Simulation summary

compound	space group	case	theory	remark	electron effective mass [m_e]
ordered Ta0.25Nb0.75N	Pmm2	+1.5% uniaxial strain along [010]	SCAN	doubtful	0.51
Ca2TiSnO6	I4/m	-	DFT (PBEsol)	-	0.71
BaSnHf2O6	Amm2	-	DFT (PBEsol)	doubtful	1.16
rock-salt strontium monoselenide	-	-	r2SCAN meta-GGA	-	0.39
ordered Ga0.2Al0.8Sb	R3m	-	DFT-LDA	-	0.08
LaBiAl2O6	R32	-	DFT (PBE)	-	0.33
AlB3P4	P-43m	-	DFT (PBEsol)	-	0.33
BSb (boron antimonide)	F-43m	-	DFT (PBEsol)	-	0.31
PbMg5S3Se3	Cm	at 8 GPa	MS2	-	1.05
NaLiMg2F6	Amm2	at 10 GPa	DFT-LDA	-	0.58
B6P5As	Cm	-	DFT (PBEsol)	doubtful	0.31
hexagonal lanthanum oxysulphide	-	+1.2% uniaxial strain along [0001]	DFT (PBEsol)	doubtful	0.93
MnZnS2	Cm	-	DFT (PBEsol)	doubtful	1.21
ordered PbZr0.5Ti0.5O3	P4/mmm	at 3 GPa	DFT-LDA	doubtful	0.68
Ti2Pd2AlP	R3m	-	DFT (PBEsol)	-	1.73
PbHgTe2	R3m	+2.4% biaxial strain in the (0001) plane	r2SCAN+D3(BJ)	-	0.23